{"compound": "hexagonal zirconium bismuth antimonide (Zr10Bi3Sb3)", "space_group": "P-62m, hexagonal", "method": "DFT (r2SCAN)", "NN Zr–Zr separation [Å]": 2.83, "shortest Zr–Sb distance [Å]": 2.88, "shortest Zr–Bi distance [Å]": 2.99}
{"compound": "monoclinic Al(H2PO2)3", "space_group": "C2/c, monoclinic", "method": "hybrid DFT (HSE06)", "calculated lowest direct bandgap [eV]": 7.54, "calculated band gap with SOC [eV]": 7.39}
{"compound": "orthorhombic strontium cadmium cobalt fluoride (SrCdCo2F8)", "space_group": "Cmmm, orthorhombic", "method": "r2SCAN+U", "average net Bader charge per Sr atom [e]": 1.72, "average net Bader charge per Cd atom [e]": 1.51, "average net Bader charge per Co atom [e]": 1.56, "average net Bader charge per F atom [e]": -0.79}
{"compound": "C2P4O4S4F4", "space_group": "P2/c", "method": "r2SCAN+rVV10", "effective hole mass along a direction tilted 3° from the normal to the b–c plane [mₑ]": 1.5, "hole effective mass along the b axis [mₑ]": 1.8, "hole band mass in a direction inclined at 3° to [001] [mₑ]": 3.0}
{"compound": "monoclinic C36H36N2O3Zn", "space_group": "C2, monoclinic", "method": "r2SCAN+rVV10", "C 2p PDOS per atom integrated over occupied states": 2.8, "centre of gravity of the occupied C 2p states with respect to the top of the valence band [eV]": -5.26, "O 2p PDOS per atom integrated over occupied states": 4.7, "centre of gravity of the occupied O 2p states with respect to the top of the valence band [eV]": -3.97}
{"compound": "KMo2O2Cl7", "space_group": "C2/c", "method": "r2SCAN+U+rVV10", "elastic modulus c44 [GPa]": 9.0, "elastic modulus c55 [GPa]": 6.8, "elastic modulus c66 [GPa]": 3.6, "elastic modulus c15 [GPa]": -0.4, "elastic modulus c25 [GPa]": -1.4, "elastic modulus c35 [GPa]": -3.1}
{"compound": "orthorhombic thallium copper manganese bromide (Tl2CuMnBr5)", "space_group": "Cmc2_1, orthorhombic", "method": "r2SCAN+U+rVV10", "calculated lowest direct bandgap [eV]": 2.17, "calculated band gap with SOC [eV]": 1.49}
{"compound": "orthorhombic strontium bismuth copper sulfide (SrBi3CuS6)", "space_group": "Pmc2_1, orthorhombic", "method": "DFT (r2SCAN)", "dE_g/dP [meV/GPa]": 24.4, "calculated change in band gap per unit volumetric strain [eV]": -0.95, "calculated logarithmic volume derivative of the minimum direct bandgap [eV]": -0.91, "bulk modulus [GPa]": 38.9}
{"compound": "triclinic C38H34N6", "space_group": "P-1, triclinic", "method": "r2SCAN+rVV10", "calculated lowest direct bandgap [eV]": 1.46}
{"compound": "cubic intermetallic ScZrPtCu", "space_group": "F-43m, cubic", "method": "DFT (r2SCAN)", "unscreened Drude ħω_p [eV]": 3.54, "lowest plasmon frequency [eV]": 12.83, "localised surface plasmon Q factor (−ε_1/ε_2) for 633 nm light": 0.44, "total solar absorptance of an opaque surface [%]": 42, "T_lum (film thickness 10 nm) [%]": 50, "mean imaginary dielectric constant ε₂ due to interband transitions at wavelengths of 800 to 2500 nm": 42}
{"compound": "Y5CoTe4", "space_group": "I4/m", "method": "r2SCAN+rVV10", "shear modulus G [GPa]": 35.0, "tensile modulus [GPa]": 86.7, "Poisson's ratio (μ)": 0.24, "D_calc [g/cm^3]": 5.94, "bulk modulus [GPa]": 55.0, "universal anisotropy index A^U": 0.43}
{"compound": "orthorhombic intermetallic La3Pt4Zn4", "space_group": "Immm, orthorhombic", "method": "DFT (r2SCAN)", "zz component of the Zn electric-field-gradient tensor in its principal axis system [×10²¹ V/m²]": -2.30, "quadrupole asymmetry parameter for zinc": 0.40, "Zn NQCC (absolute value) [MHz]": 6.78, "frequency of the uppermost Zn NQR line [MHz]": 1.97}
{"compound": "orthorhombic S", "space_group": "P2_12_12_1, orthorhombic", "experiment": "S (monoclinic β, P21/c): formation enthalpy = 0.3 kJ/mol, or 0.0031 eV/atom (relative to rhombic sulfur)", "method": "r2SCAN+rVV10", "formation enthalpy [eV per atom]": 0.03}
{"compound": "trigonal SrSn(PO4)2", "space_group": "P-3, trigonal", "experiment": "SrSn(PO4)2 (phase not stated): optical gap = 3.76 eV (UV absorption edge, UV-Vis absorption)", "method": "r2SCAN+SOC", "r2SCAN+SOC band gap [eV]": 4.72}
{"compound": "orthorhombic intermetallic SrAcPt2", "space_group": "Amm2, orthorhombic", "method": "DFT (r2SCAN)", "V/N [Å³/atom]": 27.0}
{"compound": "C11H12OS2", "space_group": "P-1", "method": "r2SCAN+rVV10", "average net Bader charge per C atom [e]": -0.01, "average net Bader charge per H atom [e]": 0.10, "average net Bader charge per O atom [e]": -1.19, "average net Bader charge per S atom [e]": 0.06}
{"compound": "orthorhombic terbium gallium oxide (Tb3GaO6)", "space_group": "Cmc2_1, orthorhombic", "method": "DFT (r2SCAN)", "elastic modulus c44 [GPa]": 61.1, "elastic modulus c55 [GPa]": 53.2, "elastic modulus c66 [GPa]": 52.3}
{"compound": "trigonal ZnGaON", "space_group": "P3m1, trigonal", "method": "DFT (r2SCAN)", "shortest Ga–O distance [Å]": 1.86, "shortest Ga–N distance [Å]": 1.87, "shortest Zn–N distance [Å]": 1.89, "shortest Zn–O distance [Å]": 1.96}
{"compound": "cubic barium yttrium platinum oxide (Ba2YPtO6)", "space_group": "Fm-3m, cubic", "method": "DFT (r2SCAN)", "net spin moment [μB per atom]": 0.10}
{"compound": "hexagonal strontium nitride (Sr3N)", "space_group": "P6_3/mcm, hexagonal", "method": "r2SCAN+rVV10", "zz component of the Sr electric-field-gradient tensor in its principal axis system [×10²¹ V/m²]": 10.9, "quadrupole asymmetry parameter for strontium": 0.45, "Sr NQCC (absolute value) [MHz]": 80.1, "frequency of the uppermost Sr NQR line [MHz]": 13.1, "zz component of the N electric-field-gradient tensor in its principal axis system [×10²¹ V/m²]": -2.43, "quadrupole asymmetry parameter for nitrogen": 0.00}
{"compound": "monoclinic calcium nickel protactinium oxide (CaNi2PaO6)", "space_group": "P2_1, monoclinic", "method": "r2SCAN+U", "distance to the convex hull [meV atom⁻¹]": 218, "D_calc [g/cm^3]": 6.33, "formation energy E_f calculated with spin–orbit coupling (SOC) [eV per atom]": -2.420}
{"compound": "triclinic C6H12N2O2S", "space_group": "P-1, triclinic", "method": "r2SCAN+rVV10", "formation enthalpy [eV per atom]": -0.34}
{"compound": "Cr4RuIr", "space_group": "F-43m", "method": "DFT (r2SCAN)", "Fermi-level density of states [per eV per atom]": 0.70}
{"compound": "monoclinic rubidium tungsten fluoride (Rb2WF7)", "space_group": "C2/c, monoclinic", "method": "hybrid DFT (HSE06)", "calculated lowest direct bandgap [eV]": 2.16}